Computed values

When a surface Hf atom (bonded to 5 O and N, and to F of the adsorbate; 1.1 Å below the adsorbate-free surface's top heavy atom; Hf-O 2.08 to 2.32 Å, Hf-N 2.23 Å, Hf-adsorbate F 1.97 Å) beside reacted ClF3 (split into ClF (with no bond to the surface) and 2 × F (on Hf)) on amino-functionalized (001) facet of monoclinic-phase HfO2, carrying 3.8 NH2 bridges and 3.8 OH bridges per nm² (coverage 0.95 × 10¹⁴ cm⁻²) is calculated with r2SCAN ΔSCF on r2SCAN+rVV10 geometries (remark: its lab check passed, but had no case like this; the surface is metastable, as it has a lower form; its calibration, in a metal, may not carry over; other products may be lower; less sure for a transition metal in a compound), the EB(Hf 4f7/2) (adsorbate-free surface E_vac = 0, calibrated to one experimental line) is 21.10 eV.